First-principles data

amorphous form of InGaZnO4, O atom (bonded to 1 In, 1 Ga and 2 Zn; 3.97 Å from the defect) at an O vacancy holding one H (charge -1; as H on metal; the missing O was bonded to 2 Ga and 1 Zn; nearest metals Zn at 1.6 Å, Ga at 1.8 Å, Ga at 1.9 Å, Zn at 3.2 Å and In at 3.3 Å) by r2SCAN meta-GGA (remark: not checked against measurements; a learned potential made the glass; it may ionize in a larger cell; metals trap two of the electrons, and in HSE06 such forms are almost never as stable as charge +1; without the cell's charged background, about 0.2 eV higher per unit of positive charge; with the core hole its sign may differ) → initial-state O 1s binding-energy shift (relative to its element's mean in the defect-free film) 0.10 eV, initial-state O 1s binding-energy shift (relative to the same atom without the defect) -0.07 eV